| formula | space group | system | method | lowest optical phonon frequency at Γ (imaginary shown as negative) [cm^-1] | one-third of the trace of the high-frequency dielectric tensor | direction-averaged n(0) |
|---|---|---|---|---|---|---|
| CsHF | C2/m | +1.5% uniaxial strain along [100], other dimensions held | r2SCAN | 33.92 | 2.044 | 1.430 |